formula	case	theory	remark	result
zinc substituted for germanium or silicon at the interface of Ge grown on Si(110)	1.59×10¹⁴ per cm²	HSE06 hybrid DFT	-	substitutional impurity energy in the bulk of the silicon, referenced to the principal interfacial site 0.92 eV; ΔE (substituting for Ge in Ge atomic layer 2, relative to the main interface site) 0.00 eV; substitutional impurity energy in the bulk of the germanium, referenced to the principal interfacial site -0.10 eV
VN(100)/ScS(100)	-	r²SCAN+rVV10	-	ideal work of separation 1.17 J/m²; minimum distance across the interface d<sub>min</sub> 2.13 Å; contact potential difference V<sub>CPD</sub> 0.96 eV
Fm-3m Pt(100) on Pnnm RuP2(101)	-	r²SCAN+rVV10	-	minimum distance across the interface d<sub>min</sub> 2.25 Å; interface dipole Δ 0.71 eV
In0.125Al0.4375Ga0.4375Sb/InAs0.125P0.3125Sb0.5625 on GaSb(110)	-	HSE06 with spin–orbit coupling	-	conduction band step from In<sub>0.125</sub>Al<sub>0.4375</sub>Ga<sub>0.4375</sub>Sb to InAs<sub>0.125</sub>P<sub>0.3125</sub>Sb<sub>0.5625</sub> -0.739 eV; valence band step from InAs<sub>0.125</sub>P<sub>0.3125</sub>Sb<sub>0.5625</sub> to In<sub>0.125</sub>Al<sub>0.4375</sub>Ga<sub>0.4375</sub>Sb 0.074 eV; calculated bandgap of In<sub>0.125</sub>Al<sub>0.4375</sub>Ga<sub>0.4375</sub>Sb 1.008 eV; calculated bandgap of InAs<sub>0.125</sub>P<sub>0.3125</sub>Sb<sub>0.5625</sub> 0.343 eV
Ta on AlSb(001)	-	r²SCAN with HSE06 band edges	this method failed a lab check: a barrier's change between two contacts on one III–V crystal; this method failed a lab check: a barrier's change between two nitrides or other such compounds on Si or Ge	n-type barrier height 0.97 eV; p-type barrier height 0.60 eV
Ta<sub>2</sub>AlC in contact with diamond(001)	-	r²SCAN with HSE06 band edges	this method failed its lab check	n-type barrier height 3.81 eV; p-type barrier height 1.48 eV
P-3m1 Sc2C(0001) on Pnma LaAsTe(001)	-	r²SCAN+rVV10 with HSE06 band edges	this method failed a lab check: a barrier's change between two metals on one substrate	n-type barrier height -0.20 eV; p-type barrier height 0.65 eV
CuSbS<sub>2</sub>(001)/tetragonal PbTiO<sub>3</sub>(100) heterointerface	-	r²SCAN+rVV10 with HSE06 band edges	-	valence band step from PbTiO<sub>3</sub> to CuSbS<sub>2</sub> 0.38 eV; conduction band step from PbTiO<sub>3</sub> to CuSbS<sub>2</sub> -0.84 eV
Hf5Ge3 on ZnO(10-10)	-	r²SCAN with HSE06 band edges	this method failed its lab check	n-type barrier height -0.22 eV; p-type barrier height 2.71 eV
hexagonal NbN(10-11)/PbI<sub>2</sub>(0001) [4H polytype]	-	r²SCAN+rVV10	-	minimum distance across the interface d<sub>min</sub> 2.81 Å; interface dipole Δ -1.35 eV
Pm-3n Mo3Ga(100) on Fm-3m PaN(100)	-	r²SCAN+rVV10	-	ideal work of separation 3.79 J/m²; minimum distance across the interface d<sub>min</sub> 2.08 Å; contact potential difference V<sub>CPD</sub> 1.51 eV
amorphous-SiO<sub>2</sub>/mostly crystalline HfO<sub>2</sub> interface with an oxide layer of Ho and Ti in a 75:25 ratio	-	r2SCAN meta-GGA	a learned potential made the glass	ΔV<sub>T</sub> -0.199 V; thickness increase 2.443 Å; E<sub>form</sub> per cation w.r.t. crystalline oxide -0.043 eV